Computed values

## Gd2Be2GeO7 (P-421m)
r2SCAN meta-GGA results
heat of formation: -3.08 eV/atom

## orthorhombic RbNd2CuS4 (Cmcm)
r²SCAN+rVV10 results
heat of formation: -1.90 eV/atom

## K2PdS2 (Immm)
r2SCAN meta-GGA results
heat of formation: -1.09 eV/atom

## NaTc3P2 (C2/m)
r2SCAN meta-GGA results
heat of formation: -0.40 eV/atom